compound; space group; system; measured; theory; result
ScGa2AlO6; No. 8; at a pressure of 3 GPa; -; DFT (PBE); "lattice constant a 11.03 Å; lattice constant b 3.026 Å; lattice constant c 6.502 Å; density 4.890 g/cm³; mean distance to the nearest neighbour 1.907 Å; mean distance from the Sc site to its 4 nearest neighbours 2.014 Å"
FeCrSiGe; P21; +0.5% biaxial strain in the (100) plane; -; DFT (PBEsol); "lattice constant a 4.568 Å; lattice constant b 4.565 Å; lattice constant c 4.610 Å; density 7.207 g/cm³; mean distance to the nearest neighbour 2.316 Å; shortest distance from Si to its first shell of neighbours 2.259 Å"
D022 Mn3Ga; I4/mmm; +2% uniaxial strain along [100]; unstrained Mn3Ga (D022, I4/mmm): saturation moment per atom = 0.26 μB; DFT (PBEsol); net magnetic moment 0.40 μB per atom
ordered Zn0.75Hg0.25Se; No. 6; -1.5% biaxial strain parallel to (010), zero out-of-plane strain; -; DFT (PBEsol); "mean distance to the nearest neighbour 2.439 Å; shortest distance from Se to its first shell of neighbours 2.393 Å; longest distance from Se to its first shell of neighbours 2.602 Å"
Pt3PdGeSi3; No. 6; +2% uniaxial deformation along [010]; -; DFT (PBEsol); "density of states within about 0.2 eV of the Fermi level 0.238 states/eV per atom; energy relative to the unstrained cell 2.414 meV/atom; uniaxial stress, positive in tension 2.566 GPa"
Ga5AlP6; No. 156; -; -; DFT (PBE); "lowest optical phonon at the zone centre (negative if imaginary) 49.06 cm⁻¹; mean electronic relative permittivity 9.979"
Ag3Pd3Sb2; No. 119; -; -; MACE-MPA-0 (machine-learned potential); formation energy -0.20 eV per atom
Ga4AsP3; P-43m; +2.4% uniaxial strain along [110], other dimensions held; -; DFT (PBE); theoretical smallest direct gap 0.924 eV
PdTaNbS6; -; 2D form, +6% uniaxial strain along the shortest lattice vector; -; DFT (PBE); work function 5.80 eV
Rb2CuBiCl6; No. 164; -; -; DFT (PBEsol); mean electron effective mass 0.62 electron masses
PdNi3Ge4; No. 6; -2.4% uniaxial deformation along [100]; -; DFT (PBE); "longest distance from Ni to its first shell of neighbours 2.921 Å; mean transverse strain 0.915 %"
γ-HMnO2; -; under +0.75% shear between [100] and [010]; -; DFT (PBE); largest spin moment on one atom 3.803 μB